First-principles data

When a free-standing (111) slab of polar orthorhombic (Pca21) Hf0.5Zr0.5O2 with 2 cation layers (polar axis c, Hf and Zr in alternate planes, 1×2 cell, with 1 × (O²⁻ added on the positive face and O²⁻ taken off on the negative face) per 91 Å² cell) is calculated with one-shot HSE06 on r²SCAN+rVV10 orbitals and geometries (remark: this method missed its lab check; it may have no barrier to the lower form; only metastable; the k-mesh can miss a band edge), the ionisation potential from the bulk valence band maximum at the positively polarised face is 8.12 eV and the bulk-referenced ionization potential of the negatively polarized surface is 7.70 eV.
When a vacuum-separated ZrO2 (-111) slab containing 2 cation layers and constructed from the monoclinic structure (space group P21/c) (with 4 H2O taken up on each face per 44 Å² cell) is calculated with r²SCAN+rVV10 (remark: the same calculation in HSE06 missed its lab check; some molecules are loosely bound and turn easily; sensitive to the arrangement of H; the k-mesh can miss a band edge), the ionization energy from the bulk VBM averaged over both surfaces is 5.53 eV.
When a free-standing (001) film of 6 cation layers cut from tetragonal (P42/nmc) HfO2 (indexed on a 3.6 × 3.6 × 5.2 Å cell, with 1 × (O replaced by 2 F) on each face per 25 Å² cell) is calculated with HSE06 on r²SCAN+rVV10 geometries (remark: not checked against measurements; the film left that phase as it relaxed, and what it became depends on the search; the k-mesh can miss a band edge), the IP (average of both sides) is 9.07 eV, the E_ea averaged over the two sides is 2.93 eV and the computed band-gap energy (counting any surface states) is 6.1 eV.